Computed values

## Cu3MnFeS4 (space group I-42m)
r2SCAN results
E_f: -0.53 eV/atom

## CaGeNi2 (space group R-3m)
r2SCAN results
E_f: -0.42 eV/atom

## Cs3Cu3Sb2 (space group R-3m)
HSEsol results
E_f: -0.30 eV/atom

## CaAu (space group Pm-3m), no spin
r2SCAN results
E_f: -0.81 eV/atom

## Bi4Br2Ir (space group I4/m)
PBE results
E_f: -0.28 eV/atom

## Co9Lu2Pt7 (space group P4/mmm)
PBEsol results
E_f: -0.40 eV/atom

## CaF6Sn (space group R-3)
PBE results
E_f: -3.06 eV/atom

## CuN2P (space group R-3m)
r2SCAN results
E_f: -0.08 eV/atom

## B2CsF7 (space group Fmm2)
PBE results
E_f: -2.94 eV/atom

## Ag3LiS2 (space group Ibam)
r²SCAN+rVV10 results
E_f: -0.44 eV/atom

## KNaNi2F6 (space group Pmn21)
r2SCAN results
E_f: -2.58 eV/atom

## Fe2O3 (space group Pnnm)
r²SCAN+U results
E_f: -1.58 eV/atom
measured: Fe2O3 (R-3c): formation enthalpy = -825.5 kJ/mol, or -1.711 eV/atom (298 K)